First-principles data

Formula & Space group & System & Method & Atomic volume [A^3/atom] \\
\hline
Mg₂HgZn₂O₅ & R3m & under 6 GPa & GGA-PBEsol & 12.2 \\
Bi₂SSeCl₂ & Cm & - & r2SCAN+D3(BJ) & 28.9 \\
LuZrN₂ & R3̄m & - & optB86b-vdW & 12.5 \\
LuZrF₆ & Fm3̄m & - & MS0 & 19.0 \\